{"compound": "monoclinic Ba2Bi2O2Te3", "space_group": "C2/m, #12", "system": "(010) face, 8.7 Å thick layer", "method": "r²SCAN", "VBM depth below vacuum [eV]": 4.4}
{"compound": "rhombohedral CdGa4Sb4S", "space_group": "R3m, #160", "system": "(11-20) face, 8.6 Å thick layer", "method": "MS0", "VBM depth below vacuum [eV]": 4.9}
{"compound": "K5HBr4", "space_group": "I4/mmm", "system": "(001) surface, 16.0 Å film", "method": "GGA-PBEsol", "VBM depth below vacuum [eV]": 4.4}
{"compound": "monoclinic thallium copper hafnium selenide Tl2Cu2HfSe4", "space_group": "C2/m, #12", "system": "(010) face, 3.8 Å thick layer", "method": "HISS+SOC", "VBM depth below vacuum [eV]": 6.1}
{"compound": "In2AlNAs2", "space_group": "P3m1", "system": "(11-20) surface, 3.9 Å film", "method": "HSE", "VBM depth below vacuum [eV]": 5.9}
{"compound": "orthorhombic yttrium aluminum nitride YAlN2", "space_group": "Pna2_1, #33", "system": "(010) face, 7.0 Å thick layer", "method": "GGA-PBEsol", "VBM depth below vacuum [eV]": 4.0}
{"compound": "Pt3TeS4Se", "space_group": "R3", "system": "sheet, 2 layers", "method": "vdW-DF-cx", "remark": "doubtful", "VBM depth below vacuum [eV]": 4.8}
{"compound": "tetragonal barium magnesium bismuth hydride BaMgBiH", "space_group": "P4/nmm, #129", "system": "(100) face, 9.4 Å thick layer", "method": "HSEsol", "VBM depth below vacuum [eV]": 3.6}
{"compound": "monoclinic OsSbTe", "space_group": "P2_1/c, #14", "system": "(100) face, 12.1 Å thick layer", "method": "HSE", "VBM depth below vacuum [eV]": 5.0}
{"compound": "stannite Cu2HgGeTe4", "space_group": "I-42m, #121", "system": "(100) face, 6.1 Å thick layer", "method": "DFT-LDA", "VBM depth below vacuum [eV]": 5.0}
{"compound": "monoclinic mercury lead bromide HgPb2Br4", "space_group": "C2/m, #12", "system": "(110) face, 8.4 Å thick layer", "method": "r²SCAN", "VBM depth below vacuum [eV]": 6.2}
{"compound": "trigonal rubidium lithium rhodium hydride Rb2LiRhH6", "space_group": "P-3m1, #164", "system": "(11-20) face, 11.8 Å thick layer", "method": "HISS", "VBM depth below vacuum [eV]": 5.6}
{"compound": "orthorhombic magnesium telluride MgTe2", "space_group": "Pnnm, #58", "system": "(010) face, 17.6 Å thick layer", "method": "HSE", "VBM depth below vacuum [eV]": 5.2}
{"compound": "CuBi3O6", "space_group": "P2/m", "system": "(110) surface, 6.3 Å film", "method": "GGA-PBEsol", "VBM depth below vacuum [eV]": 5.2}
{"compound": "monoclinic rubidium beryllium iodide RbBeI3", "space_group": "C2/m, #12", "system": "(001) face, 6.0 Å thick layer", "method": "HISS", "VBM depth below vacuum [eV]": 6.8}
{"compound": "hexagonal cesium zinc arsenide CsZnAs", "space_group": "P-6m2, #187", "system": "(11-20) face, 10.6 Å thick layer", "method": "HISS+SOC", "VBM depth below vacuum [eV]": 3.8}
{"compound": "CeCo2Ge2", "space_group": "I4/mmm", "system": "(100) surface, 4.0 Å film", "method": "rMS-RPBEl", "VBM depth below vacuum [eV]": 4.1}
{"compound": "tetragonal tin sulfide SnS", "space_group": "P4/nmm, #129", "system": "(001) face, 11.8 Å thick layer", "expt.": "SnS (Pnma): ionisation energy 4.71 eV (single crystal, 300 K, XPS)", "method": "GGA-PBEsol", "VBM depth below vacuum [eV]": 4.4}
{"compound": "MnPt2Se6", "system": "neutral Se-on-Pt antisite in a sheet, 27-atom cell", "method": "sX-LDA", "remark": "doubtful", "VBM depth below vacuum [eV]": 5.7}
{"compound": "KNaCd2Sb2", "space_group": "P-3m1", "system": "(11-20) surface, 9.6 Å film", "method": "r²SCAN", "VBM depth below vacuum [eV]": 3.9}
{"compound": "wurtzite AlAs", "space_group": "P63mc", "system": "(11-20) surface, 18.0 Å film", "expt.": "AlAs (F-43m): ionisation energy 6 eV", "method": "DFT-LDA", "VBM depth below vacuum [eV]": 5.5}
{"compound": "CuC3NH4I", "system": "neutral vacant H site (site 4 of 4) in a sheet, 40-atom host supercell", "method": "HSE", "VBM depth below vacuum [eV]": 5.3}
{"compound": "CaPS3", "system": "nanosheet", "method": "HSE", "VBM depth below vacuum [eV]": 7.6}
{"compound": "tetragonal sodium gold carbide NaAuC2", "space_group": "P4/mmm, #123", "system": "(110) face, 10.5 Å thick layer", "method": "HSE", "VBM depth below vacuum [eV]": 6.2}